DFT results

[r2SCAN with HSE06 band edges] wurtzite gallium nitride [#186], Al_{i} (remark: a lower state may be missing; a further charge may be stable): most positive stable charge state = 3 e, lowest stable net charge = 1 e